With r2SCAN meta-GGA, we obtain for a-Ga$_2$O$_3$:O_i (at a site where it rests at charge 0 as a peroxide ion, with O bonded to Ga at 1.93 Å, Ga at 1.95 Å, and O bonded to Ga at 1.93 Å) (remark: a learned potential made the glass; not checked against measurements, and a related check on crystals missed; a single hole may be bound too weakly; one site in one model; includes a lasting rearrangement of the glass) a (-/0) defect level below the bottom of the conduction band of 1.13 eV, a (2-/-) defect level below the bottom of the conduction band of 1.57 eV and a (2-/-) defect level above the top of the valence band of 0.93 eV.
With HSE06 (relaxed in HSE06), we obtain for Cl on O's site in amorphous InGaZnO4 of low density (5.53 g/cm³) (at an O site originally bonded to Zn at 2.07 Å, In at 2.09 Å, In at 2.15 Å, Zn at 2.17 Å) (remark: a learned potential made the glass; not checked against measurements; one site in one model; one of its charges may have a lower form; includes a lasting rearrangement of the glass) a (-/+) defect level below the bottom of the conduction band of -0.41 eV.
Calculations on N occupying the oxygen site in amorphous 1:1:4 In-Ga-Zn oxide (at an O site originally bonded to Ga at 1.83 Å, Zn at 1.98 Å, In at 2.05 Å) with HSE06 (relaxed in HSE06) (remark: a learned potential made the glass; not checked against measurements, and a related check on crystals missed; the RPA puts such levels lower in energy; one site in one model; includes a lasting rearrangement of the glass) yield a (-/+) defect level below the bottom of the conduction band of 0.33 eV.
With r2SCAN meta-GGA, we obtain for interstitial hydrogen in amorphous indium tin zinc oxide (In:Sn:Zn = 1:1:1) (mean over samples) (remark: a learned potential made the glass; not checked against measurements; the RPA puts such levels lower in energy; some of its traps are shallow in r2SCAN, and may ionise in a larger cell) a defect level +1/-1 below E$_C$ (positive = below the CBM), with each charge state at its minimum-energy site of -0.91 eV.
Calculations on the N dopant at the O site of amorphous Ga-Zn-O with cation ratio Ga:Zn = 1:2 (at an O site originally bonded to Ga at 1.89 Å, Ga at 1.95 Å, Zn at 2.09 Å, Zn at 2.15 Å) with HSE06 (relaxed in HSE06) (remark: a learned potential made the glass; not checked against measurements, and a related check on crystals missed; the RPA puts such levels lower in energy; one site in one model; may include the glass's own relaxation) yield a (-/+) defect level below the bottom of the conduction band of 0.93 eV.
With DD-PBE0, we obtain for the V_O+H complex in a-InAlO with In:Al = 2:1 (mean over sites) (remark: a learned potential made the glass; not checked against measurements; some of its traps are shallow in r2SCAN, and may ionise in a larger cell; at some sites another trap is over 1 eV lower) a (-/+) defect level below the bottom of the conduction band of -0.24 eV and a (+1/-1) charge transition level below the conduction band minimum, after any downhill hop in each charge state of -0.35 eV.
With HSE06 hybrid DFT, we obtain for interstitial oxygen in amorphous indium gallium zinc oxide (In:Ga:Zn = 1:3:2) (at a site where it rests at charge 0 as a peroxide ion, with O bonded to Ga at 1.92 Å, Zn at 2.12 Å, and O bonded to Ga at 1.89 Å, Zn at 2.00 Å) (remark: a learned potential made the glass; not checked against measurements, and a related check on crystals missed; a single hole may be bound too weakly; one site in one model; includes a lasting rearrangement of the glass) a (2-/-) defect level below the bottom of the conduction band of 1.53 eV and a (2-/-) defect level above the top of the valence band of 1.28 eV.
With HSE06 hybrid DFT, we obtain for the Ti$_{\mathrm{Zr}}$ defect in monoclinic ZrO$_2$ (P2$_1$/c) (remark: less sure for a partly filled d or f shell; a charge may not be stable; the host's gap may be too narrow; this method missed its lab check) a (2-/-) defect level below the bottom of the conduction band of 0.14 eV.
With HSE06 hybrid DFT, we obtain for interstitial oxygen in amorphous indium gallium zinc oxide (In:Ga:Zn = 1:1:2) (at a site where it rests at charge 0 as a peroxide ion, with O bonded to Ga at 1.93 Å, Zn at 2.04 Å, and O bonded to Ga at 1.89 Å, Zn at 1.97 Å) (remark: a learned potential made the glass; not checked against measurements, and a related check on crystals missed; a single hole may be bound too weakly; one site in one model; includes a lasting rearrangement of the glass) a (-/0) defect level below the bottom of the conduction band of 1.16 eV and a (-/0) defect level above the top of the valence band of 1.27 eV.
Calculations on self-trapped holes (a peroxide at charge +2) in amorphous Ga-Zn oxide (Ga:Zn = 1:5) (on atoms within a few Å of an O site at the top of the valence band, originally bonded to Ga at 1.89 Å, Zn at 2.02 Å, Zn at 2.08 Å, Zn at 2.16 Å) with HISS (remark: a learned potential made the glass; not checked against measurements, and a related check on crystals missed; a single hole may be bound too weakly; one site in one model; includes a lasting rearrangement of the glass; a lower form of another sort isn't counted) yield a (+/2+) defect level below the bottom of the conduction band of 0.87 eV, a (0/+) defect level below the bottom of the conduction band of 2.79 eV, a (+/2+) defect level above the top of the valence band of 2.59 eV and a (0/+) defect level above the top of the valence band of 0.67 eV.
Calculations on B on Mo's site in 2H-MoS2 (P63/mmc) with HSE06 hybrid DFT (remark: not checked against measurements) yield a (2-/-) defect level below the bottom of the conduction band of 0.30 eV.
With HSE06 hybrid DFT, we obtain for the Mo$_{\mathrm{i}}$ defect in B-Nb$_2$O$_5$ (remark: a lower state may be missing; less sure for a partly filled d or f shell; the host's gap is unsure; this method missed its lab check) a (0/+) defect level below the bottom of the conduction band of 0.56 eV.
Calculations on interstitial O in amorphous In-Ga-Zn oxide (In:Ga:Zn = 3:1:2) (at a site where it rests at charge 0 as a peroxide ion, with O bonded to Ga at 1.86 Å, In at 2.27 Å, and O bonded to Zn at 2.02 Å, In at 2.32 Å) with r2SCAN meta-GGA (remark: a learned potential made the glass; not checked against measurements, and a related check on crystals missed; a single hole may be bound too weakly; one site in one model) yield a (-/0) defect level below the bottom of the conduction band of 0.23 eV and a (-/0) defect level above the top of the valence band of 0.98 eV.
With r2SCAN+rVV10, we obtain for a vacancy of B beside O on N's site in free-standing monolayer h-BN (remark: the conduction band edge is a weakly bound state; such values missed their lab check) a (-/0) defect level below the bottom of the conduction band of 2.85 eV.
Calculations on the V_O+H complex in a-InGaO with In:Ga = 2:1 (mean over 9 sites with 2 In + 1 Ga around the site) with HSE06 hybrid DFT (remark: a learned potential made the glass; not checked against measurements; the RPA puts such levels lower in energy; some of its traps are shallow in r2SCAN, and may ionise in a larger cell; leaves out sites that trap nothing; at some sites another trap is over 1 eV lower) yield a (-/+) defect level below the bottom of the conduction band of -1.00 eV and a (+1/-1) charge transition level below the conduction band minimum, after any downhill hop in each charge state of -1.16 eV.
With r2SCAN meta-GGA, we obtain for O vacancy in amorphous In–Sn–O with a cation ratio In:Sn of 9:1 (mean over sites) (remark: a learned potential made the glass; not checked against measurements; the RPA puts such levels lower in energy; some of its traps are shallow in r2SCAN, and may ionise in a larger cell; leaves out sites that trap nothing; at some sites another trap is over 1 eV lower) a (0/2+) defect level below the bottom of the conduction band of -1.12 eV, a (+2/0) charge transition level below the conduction band minimum, after any downhill hop in each charge state of -1.28 eV and a thermodynamic +2/0 transition level measured down from the CBM, both charges on a single site of -0.74 eV.
Calculations on the B$_{\mathrm{Li}}$ defect in ferroelectric LiTaO$_3$ (R3c) with DD-RSH-CAM (remark: a charge may not be stable) yield a (+/2+) defect level below the bottom of the conduction band of 0.85 eV.
Calculations on interstitial H in amorphous In-W oxide (In:W = 14:1) (mean over sites) with HSE06 (relaxed in HSE06) (remark: a learned potential made the glass; not checked against measurements; the RPA puts such levels lower in energy; single trapped electrons weren't searched, and may be lower in hybrids; some of its traps are shallow in r2SCAN, and may ionise in a larger cell) yield a (-/+) defect level below the bottom of the conduction band of -0.79 eV and a (+1/-1) charge transition level below the conduction band minimum, after any downhill hop in each charge state of -0.79 eV.
Calculations on interstitial O in non-crystalline In-Zn oxide of metal ratio In:Zn = 2:1 (at a site where it rests at charge 0 as a peroxide ion, with O bonded to In at 2.16 Å, In at 2.36 Å, In at 2.43 Å, In at 2.57 Å, and O bonded to In at 2.20 Å, In at 2.31 Å) with r2SCAN meta-GGA (remark: a learned potential made the glass; not checked against measurements, and a related check on crystals missed; the RPA puts such levels lower in energy; one site in one model; includes a lasting rearrangement of the glass) yield a (2-/0) defect level below the bottom of the conduction band of 0.52 eV.
With HSE06 hybrid DFT, we obtain for interstitial H in non-crystalline In-Ge oxide of metal ratio In:Ge = 5:1 (155-atom sample no. 4) (remark: a learned potential made the glass; not checked against measurements; the RPA puts such levels lower in energy; the trap may ionise in a larger cell) a defect level +1/-1 below E$_C$ (positive = below the CBM), with each charge state at its minimum-energy site of -0.63 eV.
With HSE06 (relaxed in HSE06), we obtain for interstitial H in non-crystalline Sn-Zn oxide of metal ratio Sn:Zn = 1:1 (155-atom sample no. 6) (remark: a learned potential made the glass; not checked against measurements; the RPA puts such levels lower in energy) a charge transition level ε(+1/-1) below the CBM using the lowest-energy site of each charge state (-1 state restricted to the hydride) of -1.05 eV and a defect level +1/-1 below E$_C$ (positive = below the CBM), with each charge state at its minimum-energy site of -0.93 eV.
Calculations on F on O's site in amorphous Ga-Zn oxide (Ga:Zn = 2:1) (at an O site originally bonded to Ga at 1.81 Å, Ga at 1.88 Å, Zn at 1.99 Å) with HSE06 (relaxed in HSE06) (remark: a learned potential made the glass; not checked against measurements; one site in one model; one of its charges may have a lower form; includes a lasting rearrangement of the glass) yield a (-/+) defect level below the bottom of the conduction band of -0.09 eV.
Calculations on the F dopant at the O site of amorphous In-Zn-O with cation ratio In:Zn = 1:5 (at an O site originally bonded to Zn at 1.93 Å, Zn at 1.99 Å, Zn at 2.04 Å, Zn at 2.07 Å) with HISS (remark: a learned potential made the glass; not checked against measurements; one site in one model; one of its charges may have a lower form; in a larger cell the conduction band may take its electrons) yield a (-/+) defect level below the bottom of the conduction band of -1.45 eV.
With r2SCAN meta-GGA, we obtain for oxygen vacancy in amorphous In$_2$O$_3$ (180-atom sample no. 6) (remark: a learned potential made the glass; not checked against measurements; the RPA puts such levels lower in energy; the neutral vacancy may ionise in a larger cell) a defect level +2/0 below E$_C$ (positive = below the CBM), with each charge state at its minimum-energy site of -0.79 eV.